Crystal  Symmetry  Method  Result
Zn2Pt4Ca2Sr3P6  P-3m1, #164  r2SCAN  current spin polarization (I_maj − I_min)/(I_maj + I_min) 0.00 %; ħω_p (minimum over directions) 0.29 eV; largest principal value of the plasma frequency tensor 5.35 eV; bulk resistivity times mean free path, ρ_0λ 20.6 10⁻¹⁶ Ω m²; (ρλ)_min (best transport axis) 13.8 10⁻¹⁶ Ω m²; root mean square Fermi velocity 6.82 10⁵ m/s
ZrTe3  P21/m  r2SCAN+rVV10  current spin polarization (I_maj − I_min)/(I_maj + I_min) 0.00 %; root mean square Fermi velocity 6.33 10⁵ m/s; ħω_p (minimum over directions) 0.73 eV; bulk resistivity times mean free path, ρ_0λ 32.8 10⁻¹⁶ Ω m²; (ρλ)_min (best transport axis) 15.2 10⁻¹⁶ Ω m²; resistivity–mean free path product along the least favorable axis 337.9 10⁻¹⁶ Ω m²
Mo2F  P-3m1, #164  r2SCAN  current spin polarization (I_maj − I_min)/(I_maj + I_min) 0.00 %; ħω_p (minimum over directions) 2.81 eV; largest principal value of the plasma frequency tensor 8.89 eV; bulk resistivity times mean free path, ρ_0λ 5.4 10⁻¹⁶ Ω m²; (ρλ)_min (best transport axis) 3.9 10⁻¹⁶ Ω m²; resistivity–mean free path product along the least favorable axis 27.1 10⁻¹⁶ Ω m²
Y2NaS3  P63/mmc, #194  r2SCAN  current spin polarization (I_maj − I_min)/(I_maj + I_min) 0.00 %; ħω_p (minimum over directions) 0.96 eV; largest principal value of the plasma frequency tensor 3.93 eV; bulk resistivity times mean free path, ρ_0λ 29.5 10⁻¹⁶ Ω m²; (ρλ)_min (best transport axis) 20.3 10⁻¹⁶ Ω m²; resistivity–mean free path product along the least favorable axis 336.5 10⁻¹⁶ Ω m²
Sn2ThN  P4/nmm, #129  r2SCAN+rVV10  current spin polarization (I_maj − I_min)/(I_maj + I_min) 0.00 %; root mean square Fermi velocity 4.69 10⁵ m/s; ħω_p (minimum over directions) 1.63 eV; bulk resistivity times mean free path, ρ_0λ 17.9 10⁻¹⁶ Ω m²; (ρλ)_min (best transport axis) 12.9 10⁻¹⁶ Ω m²; resistivity–mean free path product along the least favorable axis 78.8 10⁻¹⁶ Ω m²
1T-NbS2  P-3m1  r2SCAN+rVV10  current spin polarization (I_maj − I_min)/(I_maj + I_min) 0.00 %; root mean square Fermi velocity 4.77 10⁵ m/s; ħω_p (minimum over directions) 2.03 eV; bulk resistivity times mean free path, ρ_0λ 12.6 10⁻¹⁶ Ω m²; (ρλ)_min (best transport axis) 9.1 10⁻¹⁶ Ω m²; resistivity–mean free path product along the least favorable axis 51.6 10⁻¹⁶ Ω m²
PdP  P63/mmc  r2SCAN  current spin polarization (I_maj − I_min)/(I_maj + I_min) 0.00 %; ħω_p (minimum over directions) 5.62 eV; largest principal value of the plasma frequency tensor 7.59 eV; bulk resistivity times mean free path, ρ_0λ 10.0 10⁻¹⁶ Ω m²; (ρλ)_min (best transport axis) 6.9 10⁻¹⁶ Ω m²; resistivity–mean free path product along the least favorable axis 13.0 10⁻¹⁶ Ω m²
GaY  Cmcm, #63  r2SCAN  current spin polarization (I_maj − I_min)/(I_maj + I_min) 38 %; ħω_p (minimum over directions) 2.63 eV; largest principal value of the plasma frequency tensor 3.82 eV; bulk resistivity times mean free path, ρ_0λ 20.9 10⁻¹⁶ Ω m²; (ρλ)_min (best transport axis) 15.1 10⁻¹⁶ Ω m²; resistivity–mean free path product along the least favorable axis 31.3 10⁻¹⁶ Ω m²